Computed values

the V-Fe compound V7Fe6 (No. 166) was studied in PBE, where its magnetic moment per atom equals 0.39 μB per atom.
A nanosheet of PtZrTiS6 (platinum zirconium titanium sulfide) was studied in PBE+rVV10L, where its E_form equals -1.02 eV/atom.
T-La2CuO4 (No. 139) (+2% uniaxial strain along [001]) was studied in PBEsol, where its density of states N(E) averaged over approximately E_F ± 0.2 eV equals 0.146 states/eV per atom, its strain energy equals 3.152 meV atom⁻¹ and its stress along the uniaxial loading direction (positive for tension) equals 4.045 GPa.
A15 Mo3Al (No. 223) was studied in PBEsol, where its D(E_F) equals 0.434 states/eV per atom.